DFT results

crystal  space group  case  theory  remark  result
LaCu2GaGe  #129  Al substitutional on Ga, 12.5% Al  HSE06  -  density of states N(E) averaged over approximately EF ± 0.4 eV 0.332 states/eV per atom
NbV2  #227  -  HSE12  -  density of states N(E) averaged over approximately EF ± 0.4 eV 0.978 states/eV per atom
UAgCu4  F-43m  -  PBEsol  not the ground state  density of states N(E) averaged over approximately EF ± 0.4 eV 1.498 states/eV per atom; spin polarization around the Fermi energy 70.75 %; maximum spin magnetic moment on a single atom 1.441 μB
ScCo2  P63/mmc  -  HSE06  -  density of states N(E) averaged over approximately EF ± 0.4 eV 0.352 states/eV per atom; spin polarization around the Fermi energy 18.73 %; maximum spin magnetic moment on a single atom 1.896 μB
Ca2Ir3ZnGa4  #115  Cd substitutional on Ga (site 2 of 3), 1 in 16  SG4  -  density of states N(E) averaged over approximately EF ± 0.4 eV 0.455 states/eV per atom
AuAg14Bi  #38  neutral Ag vacancy (site 1 of 7), 32-atom cell  HSE06  -  density of states N(E) averaged over approximately EF ± 0.4 eV 0.260 states/eV per atom
ZrFeCo4  F-43m  -  r2SCAN  doubtful: the average over energy may be far from the value at the Fermi level itself, and can even change the other way  density of states N(E) averaged over approximately EF ± 0.4 eV 0.920 states/eV per atom; spin polarization around the Fermi energy -56.79 %
BaLaTe2  #160  Ca substitutional on Ba, 1 in 7  r²SCAN+SOC  -  density of states N(E) averaged over approximately EF ± 0.4 eV 0.522 states/eV per atom
In4GaAlSb6  #25  -  HSE06  doubtful  density of states N(E) averaged over approximately EF ± 0.4 eV 0.399 states/eV per atom
MnFe2Si  #225  Pb substitutional on Mn, 1 in 8  MS-B86bl  -  density of states N(E) averaged over approximately EF ± 0.4 eV 0.577 states/eV per atom; spin polarization around the Fermi energy 75.81 %; total magnetic moment per cell 21 μB; maximum spin magnetic moment on a single atom 2.738 μB
La6SnSb  #123  -  r2SCAN  -  density of states N(E) averaged over approximately EF ± 0.4 eV 1.159 states/eV per atom
BaGaGe  #194  -  PBEsol  -  density of states N(E) averaged over approximately EF ± 0.4 eV 0.474 states/eV per atom